Simulation summary

Task: estimate the r2SCAN+rVV10 result for Ti4 cluster adsorbed on monolayer WS2 (lowest heaped or upright form).
Answer: shortest Ti-Ti distance within the cluster 2.58 Å, shortest distance to a surface S atom 2.28 Å, net Bader charge on the cluster 2.57 e, net Hirshfeld spin moment on the cluster 2.1 μB and adhesion energy against the free cluster frozen in this shape (positive if bound) 5.83 eV

Task: estimate the r2SCAN result for Mo [Im-3m, No. 229] (in uniaxial strain normal to (110), lateral lattice held).
Answer: true tensile stress (at 1.2% tensile strain) 4.96 GPa, true tensile stress (at 3% tensile strain) 11.8 GPa, true tensile stress (at 6% tensile strain) 21.5 GPa, true tensile stress (at 9% tensile strain) 29.3 GPa, true tensile stress (at 12% tensile strain) 35.1 GPa and true tensile stress (at 15% tensile strain) 38.9 GPa

Q: What does HSE06-D3(BJ)//r2SCAN+rVV10 give for the reaction BuCCH → C6H9* + H* (by C-H scission, opening one of the surface's Si-O bonds; BuCCH = 1-hexyne) on methylated amorphous SiO2 (a model of SiOCH), with 2.8 Si-CH3 and 1.4 OH per nm² (1.45 nm² cell) (remark: r2SCAN+rVV10 missed its lab check on barriers; one patch of a glass that a learned potential made; the slab may have a lower form)?
A: The activation barrier (from the adsorbed state) is 2.58 eV and the transition-state energy (relative to the separated reactants) is 1.71 eV.

Q: What does r2SCAN give for an In atom (neighbours O at 2.13, 2.16, 2.20, 2.21, 2.23 and 2.36 Å; nearest metal Ga at 3.16 Å; 2.63 Å from the defect) at interstitial H (charge 0; as H on metal; nearest metals Ga at 1.9 Å, In at 2.4 Å, In at 2.5 Å, In at 2.6 Å and Ga at 2.9 Å) in amorphous In-Ga-Zn-O (In:Ga:Zn = 3:2:1) (remark: a learned potential made the glass; this method's Ga and In couplings were 30 to 70% too small in two measured radicals; the isotropic part lacks core polarization; this form is never the stable one in HSE06)?
A: The isotropic ¹¹⁵In hyperfine coupling is -44.9 MHz, the principal ¹¹⁵In hyperfine value (smallest in size) is -42.8 MHz, the principal ¹¹⁵In hyperfine value (middle in size) is -44.4 MHz and the principal ¹¹⁵In hyperfine value (largest in size) is -47.4 MHz.

Q: What does rev-vdW-DF2 give for atomic hydrogen incorporated interstitially just below the Si-terminated (011) facet of PtSi (axes b < a < c, 1.3 H atoms/nm², most stable site 2.37 to 4.73 Å deep)?
A: The height of H above the clean surface's top atoms is -5.51 Å, the distance from H to the nearest Pt is 1.73 Å, the distance from H to the nearest Si is 2.08 Å and the Bader charge of H is -0.09 e.

Q: What does optB88-vdW//rev-vdW-DF2 give for *TaH2 → *TaH + *H on TaSi2(10-12) (Si-terminated) (remark: the same calculation in rev-vdW-DF2 missed its lab check; the surface itself rearranges)?
A: The activation barrier from the adsorbed reactant is 0.58 eV.

Task: estimate the RPBE on rescaled r2SCAN geometries result for a free-standing 0.27 nm thick (11-20) film of Ru [P63/mmc] (2 atomic layers) (remark: not checked against measurements).
Answer: excess energy over the bulk crystal (0 K) 1.644 eV/atom and excess energy per nominal surface area (0 K) 2.58 J/m²

Q: What does r2SCAN ΔSCF give for an O atom (bonded to 1 Al at 1.87 Å, 2 Hf at 2.08 to 2.56 Å and 1 Ti at 2.08 Å; bonded to the added Al; 2.0 Å into the monoclinic HfO2(010) from the electrode's outer plane) at Al on N's site (2.4 Å into the monoclinic HfO2(010) from the electrode's outer plane) in a stack of stack of HfO2 (monoclinic, (010) orientation) between TiN(001) electrodes with its oxygen content raised by 3.7 atoms/nm² (remark: atoms' shifts narrowly missed their lab check; one small model of the interface; includes a wider rearrangement of the stack; atoms move off their sites; the oxide's binding energies are probably too high)?
A: The core-level O 1s binding energy (from the Fermi level, calibrated to one measured line) is 531.17 eV.

Task: estimate the r2SCAN+rVV10 result for a C atom (bonded to 2 C and N) of intact adsorbed aniline on clean TiN(100) surface (coverage 0.86 per nm²).
Answer: shortest bond length C-C 1.39 Å, longest bond length C-C 1.40 Å, bond length C-N 1.41 Å and height above the adsorbate-free surface's top heavy atom 2.7 Å

Task: estimate the LAK + Landauer transport result for Si on the Ni site at the (110) twin boundary in MnP-type NiSi (2.94 solute atoms per nm²) (remark: the same calculation in r2SCAN missed its lab check on pure metals' clean boundaries; may not be converged).
Answer: specific resistance added to the clean boundary's 0.13 fΩ m², specific resistance 1.32 fΩ m², mean electron reflection probability 44.2 % and Landauer conductance per area 0.3346 ×10¹⁵ S/m²

Task: estimate the r2SCAN+rVV10 result for a 5-layer stack of BN in Ab Bc Cb Ac Cb stacking (sites lettered from the bottom, anions in capitals).
Answer: spacing between the facing atomic planes of layers 1 and 2 (from the bottom) 3.278 Å, spacing between the facing atomic planes of layers 2 and 3 (from the bottom) 3.276 Å, spacing between the facing atomic planes of layers 3 and 4 (from the bottom) 3.262 Å and spacing between the facing atomic planes of layers 4 and 5 (from the bottom) 3.275 Å

Task: estimate the r2SCAN ΔSCF on r2SCAN+rVV10 geometries result for a surface Hf atom (bonded to 6 O, and to N of the adsorbate; 1.8 Å below the adsorbate-free surface's top heavy atom) beside intact adsorbed N2H4 on hydroxylated monoclinic HfO2 (-111) facet with 2.3 terminal OH and 2.3 μ-OH groups per nm² (coverage 0.76 per nm²) (remark: its lab check passed, but had no case like this; less sure for a transition metal in a compound).
Answer: core-level Hf 4f7/2 binding-energy shift (relative to the substrate's own line) 0.06 eV, initial-state part of the Hf 4f7/2 shift (relative to the substrate's own line) -0.01 eV and final-state (screening) part of the Hf 4f7/2 shift (relative to the substrate's own line) 0.07 eV

Task: estimate the rev-vdW-DF2 result for IrH(PF3)4 adsorbed on O-precovered Ir(111) with 5.0 O atoms per nm² (1.61 nm² cell) (remark: this method missed its lab check on clean surfaces).
Answer: adsorption energy (negative if bound) -0.68 eV

Q: What does DD-PBE0 on HSE06 geometries give for the (N_O–V_Zn) defect complex in OZn (charge +1, spin 1, about C1 symmetry, nucleus: Zn with 3 O at 1.92 to 1.94 Å and 1 N at 2.16 Å, 2.16 Å from the atom with the most spin) (remark: the isotropic part lacks core polarization)?
A: The isotropic ⁶⁷Zn hyperfine coupling a is 16.7 MHz and the axial ⁶⁷Zn hyperfine coupling b (A∥ = a + 2b) is 3.14 MHz.

Task: estimate the HSE06 on r2SCAN geometries result for a Zn atom (neighbours O at 1.94, 1.97, 2.01 and 2.02 Å; nearest metal Ga at 3.17 Å; 5.7 Å from the defect) at an O vacancy holding one H (charge 0; as H on metal; the missing O was bonded to 1 In, 1 Ga and 2 Zn; nearest metals Ga at 1.6 Å, Zn at 1.9 Å, In at 2.6 Å, Zn at 2.6 Å and Zn at 3.6 Å) in amorphous In-Ga-Zn-O (In:Ga:Zn = 1:3:2) (remark: not checked against measurements; a learned potential made the glass; it may ionize in a larger cell; the isotropic part lacks core polarization; this form is never the stable one in HSE06).
Answer: isotropic ⁶⁷Zn hyperfine coupling 14.3 MHz, principal ⁶⁷Zn hyperfine value (smallest in size) 13.6 MHz, principal ⁶⁷Zn hyperfine value (middle in size) 13.8 MHz and principal ⁶⁷Zn hyperfine value (largest in size) 15.6 MHz

Q: What does optB88-vdW//rev-vdW-DF2 give for SiI3N(CH3)2(ads) → SiI2N(CH3)2(ads) + I(ads) on hexagonal MoSi2(10-11) (Si termination) (remark: the same calculation in rev-vdW-DF2 missed its lab check; the surface itself rearranges)?
A: The activation barrier from the adsorbed reactant is 0.26 eV and the energy of the transition state relative to the gas-phase reactant is -0.74 eV.

Q: What does r2SCAN ΔSCF on r2SCAN+rVV10 geometries give for an F atom (bonded to Si; one of 2 alike) of intact adsorbed SiF4 on bare NiAl(110) (coverage 1.08 per nm²) (remark: not checked against measurements; partly dissociated, with a bond stretched by over 18%)?
A: The core-level F 1s binding-energy shift (relative to F bonded to Si in gaseous SiF4, after adding the adsorbate-free surface's work function) is -4.01 eV, the initial-state part of the F 1s shift (relative to F bonded to Si in gaseous SiF4, after adding the adsorbate-free surface's work function) is -1.31 eV and the final-state (screening) part of the F 1s shift (relative to F bonded to Si in gaseous SiF4, after adding the adsorbate-free surface's work function) is -2.70 eV.

Task: estimate the HSE06 result for a threefold-coordinated Ge with two Si and one Ge neighbours and an unpaired dangling bond, near SiO2 on relaxed Si0.5Ge0.5(001) (0.5 Å into the Si0.5Ge0.5 from interface 2) (remark: one site in one model; this method failed its lab check on Si and SiC).
Answer: transition level above valence band of Si0.5Ge0.5 (0/-1) 0.14 eV

Task: estimate the scalar-relativistic MP2 result for an isolated pair of neutral Ne and S atoms (lowest electronic state found, relative to the separate atoms) (remark: not checked against measurements).
Answer: interaction energy (0.8 Å apart) 87.22 eV, interaction energy (0.9 Å apart) 52.32 eV, interaction energy (1 Å apart) 32.33 eV, interaction energy (1.1 Å apart) 20.57 eV, interaction energy (1.2 Å apart) 13.47 eV and interaction energy (1.3 Å apart) 9.112 eV

Task: estimate the r2SCAN+rVV10 result for (cyclopentadienyl)tris(dimethylamido)hafnium adsorbed on a full inhibitor layer of hexanethiol (bound by HexSH → C6H13S* + ½ H2; 6.1 per nm²), less one molecule per cell, on bare W(110) slab (1.48 nm² cell) (remark: the reference layer relaxed to a lower form).
Answer: shortest distance from the molecule's H to an inhibitor's H 2.07 Å, height of the precursor's Hf above the undisturbed layer's top heavy atom 2.5 Å and net Bader charge of the adsorbed molecule 0.01 e

Q: What does r2SCAN-D4//ωB97X-D3(BJ) give for the gas-phase dissociation SiH3(nPr) → SiH2(nPr) + H (remark: not checked against measurements)?
A: The bond dissociation energy at 0 K is 3.73 eV.

Task: estimate the HSE06 on r2SCAN geometries result for an O atom (bonded to 1 In and 2 Ga; 2.66 Å from the defect) at interstitial H (charge -1; as a hydroxyl; nearest metals Ga at 2.4 Å, In at 2.4 Å, Ga at 2.6 Å, Ga at 2.7 Å and Ga at 3.3 Å) in amorphous In-Ga-Zn-O (In:Ga:Zn = 1:4:1) (remark: such values missed their lab check; a learned potential made the glass; metals trap two of the electrons, and in HSE06 such forms are almost never as stable as charge +1; includes a lasting rearrangement of the glass).
Answer: quadrupole coupling C_Q of ¹⁷O 6.26 MHz

Q: What does r2SCAN-D4/SMD//B3LYP-D4 give for HF-mediated Si–N bond breaking with H3O⁺ participation in the Si(OH)F2-NHSiH3 cluster model of SiN_x in aqueous media (3 further explicit waters, etchant at 1 mol/L, its parts already together, associative path) (remark: this method missed its lab check; no saddle was found, so a constrained structure stands in for it)?
A: The Gibbs energy of the third transition state relative to the separated reactants (Si-N breaks, 25 °C) is -4.5 kJ/mol.

Q: What does r2SCAN+rVV10 give for the reaction Hf(OiPr)4 → C12H27HfO4* + H* (by C-H scission; Hf(OiPr)4 = tetraisopropoxohafnium) on bare TiSi2(001) in the C54 phase (1.57 nm² cell) (remark: this method missed its lab check on barriers; the slab has a lower form)?
A: The transition-state energy (relative to the separated reactants) is -3.08 eV.

Q: What does rev-vdW-DF2//r2SCAN+rVV10 give for acetic acid adsorbed on Si(100)-(2×1), with one NH2 and one H on each dimer, and every NH2 on the same side of the row (coverage 0.85 per nm², reacted: 1 of its O on 1 Si, 1 of its C on 1 Si, inserted into a surface bond, and in the surface 1 Si-Si bond opened) (remark: not checked against measurements; other products may be lower)?
A: The reactive adsorption energy from the gas (negative if exothermic) is -0.84 eV.

Q: What does HSE06 on r2SCAN geometries give for an O atom (bonded to 3 Ga; 3.71 Å from the defect) at interstitial H (charge -1; as a hydroxyl; nearest metals Ga at 2.3 Å, Zn at 2.4 Å, Ga at 2.5 Å, Ga at 2.6 Å and Ga at 2.7 Å) in a-Ga-Zn-O (cation ratio Ga:Zn = 5:1) (remark: such values missed their lab check; a learned potential made the glass; metals trap two of the electrons, and in HSE06 such forms are almost never as stable as charge +1; includes a lasting rearrangement of the glass)?
A: The quadrupole coupling C_Q of ¹⁷O is 5.86 MHz.

Q: What does LDA give for a parallel bilayer of MoSi2N4 sliding from AbBcBbA BcCaCcB to AbBcBbA CaAbAaC stacking (sites lettered from the bottom, anions in capitals) (remark: the same calculation in r2SCAN+rVV10 missed its lab check)?
A: The width of a shear domain wall (Frenkel-Kontorova model) is 7.88 nm.

Task: estimate the rev-vdW-DF2 result for the Ir(CH2CHCH2)2(CH2CHCH)* fragmentation step giving Ir(CH2CHCH2)2* + CH2CHCH* on an IrAl(110) slab with an Al/Ir mixed termination (remark: this method missed its lab check).
Answer: activation barrier from the adsorbed reactant 0.59 eV

Task: estimate the ωB97M-V/SMD//B3LYP-D4 with 12 explicit outer waters result for the [Al(C3H7NO2)(OH)(H2O)4]²⁺ complex in water (octahedral, singlet, ligand bound by 1 carboxyl O, protonated at amine N; ligand, in any protonation state: L-alaninate).
Answer: total intrinsic atomic orbital charge on the outer waters 0.46 e

Task: estimate the HSE06//r2SCAN+rVV10 result for initially bare Si0.5Ge0.5(100), with buckled dimers (p(2×2)), after adsorbing 13.1 Br per nm² (1.23 nm² cell) (remark: a rebuilt layer, which a real surface needn't reach; one random arrangement of the alloy; r2SCAN+rVV10 missed its lab check on level shifts).
Answer: highest occupied level of the slab's upper half (relative to vacuum) -6.25 eV and lowest unoccupied level of the slab's upper half (relative to vacuum) -4.50 eV

Q: What does DD-PBE0 on HSE06 geometries give for the (C_O–V_O) defect complex in monoclinic O2Zr [P21/c, No. 14] (charge -1, spin 1/2, on the O site with 4 Zr at a mean 2.21 Å and the O site with 3 Zr at a mean 2.09 Å, about C1 symmetry, nucleus: Zr with 5 O at 2.07 to 2.32 Å and 1 C at 2.10 Å, 3.47 Å from the atom with the most spin) (remark: not checked against measurements)?
A: The quadrupole coupling eQVzz/h of ⁹¹Zr is 44.7 MHz.

Task: estimate the r2SCAN result for a Zn atom (bonded to 4 O at 1.93 to 2.18 Å) in InGaZnO4 in the amorphous phase (defect-free, quenched sample 1) (remark: such values missed their lab check; a learned potential made the glass).
Answer: quadrupole coupling C_Q of ⁶⁷Zn 23.4 MHz and field-gradient asymmetry η 0.64